DFT results

[HSE06 on r2SCAN+rVV10 geometries] Y-doped polar orthorhombic HfO2 (Pca2₁) with Y on 6.25% of cation sites and charge-compensating vacancies on 1.56% of O sites, in-plane lattice fixed to the polar phase's (001) plane at +3% biaxial strain, most stable orientation of this phase, one Hf30Y2O63 special quasirandom structure (remark: not checked against measurements): highest filled level relative to the polar Pca21 film's (aligned at the anions) = -0.03 eV, lowest empty level relative to the polar Pca21 film's (aligned at the anions) = 0.05 eV
[LAK on r2SCAN geometries] amorphous In-Ga oxide (In:Ga = 2:1), O atom (bonded to 1 In and 2 Ga; 3.57 Å from the defect) at interstitial H (charge +1; as a hydroxyl; nearest metals In at 2.3 Å, In at 2.6 Å, In at 2.7 Å, In at 2.7 Å and Ga at 3.0 Å) (remark: such values missed their lab check; a learned potential made the glass): quadrupole coupling C_Q of ¹⁷O = 4.44 MHz
[transition-state theory on rev-vdW-DF2//r2SCAN+rVV10] β-Si3N4(0001) slab with 6.0 NH2 and 6.0 NH surface sites per nm², reaction N-Ti(NH2)(NMe2)2* + NH3 → N-Ti(NH2)2(NMe2)* + HNMe2 (co-reactant's ligand exchange; following N-H* + Ti(NMe2)4 → N-Ti(NMe2)3* + HNMe2 and then N-Ti(NMe2)3* + NH3 → N-Ti(NH2)(NMe2)2* + HNMe2; the grafted Ti is bonded to one NH of the surface), cell area 1.50 nm² (remark: r2SCAN+rVV10 missed its lab check on barriers): log10 of the rate of crossing the barrier in s⁻¹ (from the gas at 1 Torr, per free site, 100 °C) = -5.6, log10 of the rate of crossing the barrier in s⁻¹ (from the gas at 1 Torr, per free site, 200 °C) = -3.9, log10 of the rate of crossing the barrier in s⁻¹ (from the gas at 1 Torr, per free site, 300 °C) = -2.7, log10 of the rate of crossing the barrier in s⁻¹ (from the gas at 1 Torr, per free site, 400 °C) = -1.9, log10 of the rate constant of crossing the barrier in s⁻¹ (from the adsorbed state, 100 °C) = 0.8, log10 of the rate constant of crossing the barrier in s⁻¹ (from the adsorbed state, 200 °C) = 3.2
[B2GP-PLYP-D3(BJ)//ωB97X-D3(BJ)] gas-phase dissociative ionization e⁻ + BCl2(hfac) → BCl(hfac)⁺ + Cl + 2 e⁻, hfac: hexafluoroacetylacetonato (remark: not checked against measurements): thermochemical threshold energy at 0 K = 10.45 eV